Task: estimate the DFT (LDA) result for the (010) surface of TiRuO4 (Cmmm) (6.7 Å film).
Answer: D(E) averaged from about 0.2 eV below to about 0.2 eV above EF 0.784 states/eV per atom, near-EF spin polarization -7.88 % and largest single-site spin moment (m_max) 0.457 Bohr magnetons

Q: What does DFT-PBE give for RuNiAl2(110) surface (P4/mmm) (6.3-Å-thick slab)?
A: The D(E) averaged from about 0.2 eV below to about 0.2 eV above EF is 0.480 states/eV per atom.

Q: What does DFT (LDA) give for GdYGe2 (Amm2)?
A: The D(E) averaged from about 0.2 eV below to about 0.2 eV above EF is 0.531 states/eV per atom, the ⟨vF⟩ is 4.362 10⁵ m/s, the near-EF spin polarization is -4.67 % and the largest single-site spin moment (m_max) is 7.264 Bohr magnetons.

Q: What does DFT-PBEsol give for SrCa5 (C2/m)?
A: The D(E) averaged from about 0.2 eV below to about 0.2 eV above EF is 1.171 states/eV per atom.

Q: What does DFT-PBE give for the (100) surface of TiPtSi2 (Pmn21) (7.1 Å film)?
A: The D(E) averaged from about 0.2 eV below to about 0.2 eV above EF is 0.618 states/eV per atom.

Task: estimate the DFT-PBEsol result for beta-Nb2N.
Answer: D(E) averaged from about 0.2 eV below to about 0.2 eV above EF 0.388 states/eV per atom

Q: What does optB88-vdW give for an ultrathin sheet of Zr3TaSe8 (P2/m) (1-layer)?
A: The D(E) averaged from about 0.2 eV below to about 0.2 eV above EF is 0.317 states/eV per atom.

Task: estimate the revPBE result for ZrPtSi2 (Pmc2_1).
Answer: D(E) averaged from about 0.2 eV below to about 0.2 eV above EF 0.501 states/eV per atom